First-principles data

crystal  case  functional  remark  stable charge across the gap of amorphous InGaZn4O7 [e]
F_i near the a-HfO$_2$/a-InGaZn$_4$O$_7$ interface  0.0 Å into the amorphous InGaZn4O7 from interface 1, bonded to 2 Hf + 1 Zn at charge -1  HISS  one site in one model; shallow levels aren't counted; includes a wider rearrangement of the stack  -1
Al-on-Zn substitutional defect near the amorphous Al$_2$O$_3$/amorphous InGaZn$_4$O$_7$ heterointerface  6.9 Å into the amorphous InGaZn4O7 from interface 2, at a site bonded to 4 O  HSE06  one site in one model; shallow levels aren't counted  1